r2SCAN meta-GGA gives a Ga atom (bonded to 6 O; 3.72 Å from the defect) at an O vacancy (charge +2; the missing O was bonded to 2 In, 1 Ga and 1 Zn; nearest metals Ga at 2.2 Å, Zn at 2.4 Å, In at 2.4 Å, In at 3.0 Å and Zn at 3.4 Å) in glassy InGaZnO4 (remark: not checked against measurements; a learned potential made the glass; without the cell's charged background, about 0.2 eV higher per unit of positive charge; with the core hole its sign may differ) an initial-state Ga 1s binding-energy shift (relative to its element's mean in the defect-free film) of -0.14 eV and an initial-state Ga 1s binding-energy shift (relative to the same atom without the defect) of -0.16 eV. HSE06 hybrid DFT gives the O-site N dopant in amorphous InGaZnO (In/Ga/Zn = 2/1/3) (O site originally coordinated by Ga (1.87 Å) and three Zn (1.97, 2.02 and 2.20 Å)) (remark: a learned potential made the glass; not checked against measurements, and a related check on crystals missed; one site in one model) a reaction energy of filling the O vacancy (negative if favourable) (from ½N2, charge 0 when empty and -1 when filled, Fermi level at the conduction band minimum) of 0.30 eV and a reaction energy of filling the O vacancy (negative if favourable) (from ½N2, charge +2 when empty and -1 when filled, Fermi level at the conduction band minimum) of 1.18 eV. LAK on r2SCAN geometries gives heavily doped Ge (Fd-3m) with Sb substituting for 0.781% of the host atoms (3.4×10²⁰ cm⁻³) (neutral dopants in a periodic supercell, undoped r2SCAN lattice parameters, without SOC, CBM taken at L) (remark: not checked against measurements) a shift of the valence band edge on doping (aligned at the host's cores) of -0.026 eV, a spectral weight kept by the valence band edge of 100 %, a share of the valence band edge on Sb of 1.0 %, a shift of the conduction band edge on doping (aligned at the host's cores) of -0.034 eV, a spectral weight kept by the conduction band edge of 99 % and a share of the conduction band edge on Sb of 1.8 %. optB88-vdW//rev-vdW-DF2 predicts that the elementary step *O2 → 2 *O on Ir(111) in the presence of 1.2 adsorbed EtCp per nm² (simulation cell of 1.61 nm² in the surface plane) (remark: the same calculation in rev-vdW-DF2 missed its lab check on clean surfaces' barriers; any barrier to entering the layer is left out) has an energy of the transition state relative to the gas-phase reactant of -1.53 eV.